Computed values

A nanosheet of monoclinic Zr3Se4Te2 [C2/m] (1-layer) was studied in r²SCAN+D3(BJ), where its cleavage energy Ecl equals 0.34 J m⁻².
A nanosheet of orthorhombic ErSeI [Pmmn] (1-layer) was studied in r²SCAN+D3(BJ) (remark: not the ground state; doubtful: the cells may be in different spin or electronic states, so their differences needn't come from the stated change), where its cleavage energy Ecl equals -0.25 J m⁻².
A nanosheet of rhombohedral PtPd2Te3Se3 [R3] (4-layer slab) was studied in r²SCAN+D3(BJ), where its cleavage energy Ecl equals 0.79 J m⁻².
Within HSE06+D3, a nanosheet of rhombohedral Ca2SCl2 [R-3m] (1-layer) is found to have a cleavage energy Ecl of 0.15 J m⁻².
A nanosheet of monoclinic niobium manganese sulfide (NbMn2S6) [C2/m] (1-layer) was studied in r²SCAN+D3(BJ), where its cleavage energy Ecl equals 0.38 J m⁻².
Within PET-OMAD-S+D3(BJ) (machine-learned potential), a nanosheet of monoclinic Hf2S3Se [Pm] (1-layer) is found to have a cleavage energy Ecl of 0.66 J m⁻².
Within HSE06+D3, a nanosheet of monoclinic Mo2S3Te [P2/m] (2-layer slab) is found to have a cleavage energy Ecl of 0.37 J m⁻².
Within r²SCAN+D3(BJ), a nanosheet of monoclinic niobium tungsten molybdenum sulfide (NbW2Mo2S10) [Cm] (1-layer) is found to have a cleavage energy Ecl of 0.49 J m⁻².